{"formula": "amorphous InGaZnO4 generated with a cooling rate of 270 K/ps", "case": "Zn atom (bonded to 4 O; 3.85 Å from the defect) at an O vacancy holding one H (charge -1; as H on metal; the missing O was bonded to 2 In and 2 Ga; nearest metals Ga at 1.8 Å, Ga at 2.3 Å, In at 2.5 Å, Zn at 3.4 Å and In at 3.5 Å)", "xc": "HSE06 on r2SCAN geometries", "remark": "such values missed their lab check; a learned potential made the glass; the structure isn't a minimum in HSE06; it may ionize in a larger cell; metals trap two of the electrons, and in HSE06 such forms are almost never as stable as charge +1; includes a lasting rearrangement of the glass", "quadrupole coupling C_Q of ⁶⁷Zn [MHz]": 19.8}